Calculated properties

β-gallium sesquioxide, complex formed by nitrogen at the oxygen position and fluorine at the oxygen position, ground-state configuration in each charge state | hybrid DFT (HSE06) (remark: not checked against measurements) | formation energy relative to the unstrained crystal at -1.5% hydrostatic volume strain, defect charge 0 75 meV | formation energy relative to the unstrained crystal at +1.5% hydrostatic volume strain, defect charge 0 -75 meV | change in defect formation energy at -2% biaxial strain in the (001) plane for charge state 0 159 meV | change in defect formation energy at +2% biaxial strain in the (001) plane for charge state 0 -152 meV | strain-induced shift in formation energy for charge state q = 0, uniaxial stress along [100], ε = -1% 22 meV | strain-induced shift in formation energy for charge state q = 0, uniaxial stress along [100], ε = +1% -22 meV
additional N atom in a-W2N, single cell, lowest-energy site, W neighbors at 2.02, 2.08, 2.09 and 2.09 Å, no ZPE | PBEsol on rescaled r2SCAN geometries (remark: not checked against measurements; the glass itself settled at a site, which makes this unsure; a learned potential made the glass) | solution energy per atom at the energetically most favourable site, relative to N2(g) -1.61 eV